Calculated properties

Crystal  Symmetry  Theory  Result
CsScGeS4  #23  r²SCAN+rVV10  volume 31.6 Å³/atom
ZnMnO2  #122  r2SCAN  energy of formation -1.75 eV/atom
V5Fe2Si  Pn-3m  r2SCAN  largest atomic moment 1.90 μB; magnetisation 0.34 T; size of the spin polarisation at Fermi level 21 %
Hf3Co2Pd13Sn2  #12  PBEsol  bulk modulus 192 GPa
Mg2NbN3  Amm2  r2SCAN  volume 18.1 Å³/atom
BiCd2AuS4  #65  r2SCAN  net moment 0.00 μB/atom
PtAlNbO6  P1  r2SCAN  calculated band gap 1.27 eV
YMoSe3  P4/mmm  r²SCAN+rVV10  density 6.27 g/cm³; energy above competing phases 346 meV/atom; cohesive energy 4.78 eV/atom; states at Fermi level 0.16 per eV per atom